[mBEEF] La2PtAl6Si4 [R-3m], (10-11) surface, 7.2 Å film: work function = 3.75 eV
[r²SCAN+SOC] Ca2MgIn6 [P-3m1], (11-20) surface, 9.6 Å film: work function = 3.96 eV
[WC] Ba2PtPdGa6 [R-3m], (11-20) surface, 13.1 Å film: work function = 3.40 eV
[PBEsol] V2MoMn, (110) film, about 8 Å thick: work function = 4.78 eV
[r²SCAN+D3(BJ)] Mg2ScZn [I4/mmm], (100) surface, 6.8 Å film: work function = 3.72 eV
[PBEsol] ScNiAl2 [Cmcm], (001) surface, 6.6 Å film: work function = 4.00 eV
[LDA] Ti4MoIr5 [P4/mmm], (101) surface, 8.5 Å film: work function = 3.56 eV
[PBEsol] ScPdIn2, (001) film, about 11 Å thick (on the ordered crystal's own axes): work function = 4.03 eV
[r²SCAN+rVV10] rock-salt tin arsenide, (110) surface, 8.1 Å film: work function = 4.98 eV
[PBEsol] Hf5Fe4Cu [P4/mmm], (110) surface, 8.7 Å film: work function = 4.27 eV
[r²SCAN] NiAgIn2 [Imm2], (100) surface, 8.8 Å film: work function = 4.05 eV
[optPBE-vdW] Nb2W, (001) film, about 10 Å thick, with Mo for the outermost Nb: work function = 4.09 eV
[HISS] CoNiCu2 [P-6m2], (11-20) surface, 6.2 Å film: work function = 4.25 eV
[r²SCAN] Pt2Al [Pnma], (100) surface, 8.1 Å film: work function = 4.72 eV
[PBEsol] MgPd2Ag6 [C2/m], (001) surface, 6.0 Å film (remark: doubtful): work function = 4.49 eV
[PBEsol+SOC] thorium monoantimonide (ThSb), (110) film, about 11 Å thick: work function = 3.59 eV